Computed values

## Na4RuH6 [R-3c], Mn_Ru, 1 of 4 replaced
HSE06 results
remark: doubtful
theoretical width of the largest electronic gap close to EF: 2.427 eV

## AsOF [Pna21], neutral O vacancy, 24-atom cell
rVV10 results
remark: doubtful: it relaxed to a cell whose proportions differ from the given one's by over 8%
theoretical width of the largest electronic gap close to EF: 2.338 eV
theoretical gap between the highest occupied and lowest unoccupied levels: 2.338 eV